Compound  Space group  Functional  Remark  E_mix (ref. SrMg2N2 and BaMg2N2, both P-3m1) [meV per atom]
Mg6SrBa2N6  No. 162  HSE06  doubtful: it includes the strain energy of another functional's geometry  9.484